cesium silver gold telluride (Cs2AgAuTe2) (P-6m2), +1% axial strain along [0001] at fixed cross-section / DFT-LDA / energy relative to the unstrained cell: 0.382 meV/atom / uniaxial stress, positive in tension: 0.370 GPa
Ta2WGe6 (C222) / vdW-DF3-opt2 / density of states within about 0.2 eV of the Fermi level: 0.295 states/eV per atom
intermetallic TaNi3Al2 (P4/mmm) / DFT (PBEsol) / density of states within about 0.2 eV of the Fermi level: 0.668 states/eV per atom / Drude plasma energy (mean over directions): 6.346 eV / Drude plasma energy (in the basal plane): 6.947 eV / Drude plasma energy (along c): 4.928 eV / resistivity times mean free path, ρλ (mean over directions): 6.855 10⁻¹⁶ Ω m² / resistivity times mean free path, ρλ (in the basal plane): 5.674 10⁻¹⁶ Ω m²
nickel niobium vanadium oxide (NiNbVO6) (P1) / BEEF-vdW / energy of formation: -2.10 eV/atom
Sr2AsI (R-3m) / HSEsol / theoretical smallest direct gap: 2.279 eV
Au2CuAsS4 (I-42m), lattice parameters set to CuAu2AsSe4 values / DFT (PBEsol) / lowest optical phonon at the zone centre (negative if imaginary): -37.21 cm⁻¹
ordered Mo0.5W0.5Pt4 (P4/m) / AM05 / theoretical band gap: 0.00 eV
TlNaSe2S (Cm) / PET-OMAD-S (machine-learned potential) (remark: doubtful: it relaxed to a cell whose proportions differ from the given one's by over 8%) / volume: 26.4 Å³/atom